Calculated properties

We ran r2SCAN on Zr9C in R3m and found that its magnetic moment is 0.00 μB/atom.

When HfO6W2 in P21/c, monoclinic is calculated with r2SCAN, the density is 10.22 g/cm³, the energy above competing phases is 36 meV/atom, the cohesive energy is 7.00 eV/atom and the states at Fermi level is 0.11 per eV per atom.

We ran AMSET (on r2SCAN's bands) on AgBe2InTe4 in I-4, tetragonal (light: sun, lifetime: 1, gap: HSE06, bands: semilocal) and found that its mobility of electrons in the cell is 229.1 cm²/(V s) and its mobility of holes in the cell is 97.6 cm²/(V s).

When In3O4 in P21/c is calculated with r2SCAN, the volume is 13.5 Å³/atom.

We ran r2SCAN on Be2F4Li3O4P in I-4, tetragonal and found that its formation energy is -3.00 eV/atom.

We ran r2SCAN+rVV10 on As4HgIn2Sn in I-42m, tetragonal and found that its formation energy is -0.20 eV/atom.

We ran r2SCAN+DMFT at 600 K with a fixed double counting, paramagnetic on As7Fe6Mg2Ni6 in P-6, hexagonal (double counting: fixed, bands: r2scan, kelvin: 600) and found that its paramagnet's gap by DMFT is 0.0 eV and its paramagnet's largest lasting local moment along one axis by DMFT is 1.36 μB.

We ran r2SCAN on CdGaSc2 in Fm-3m, cubic and found that its formation energy is -0.48 eV/atom.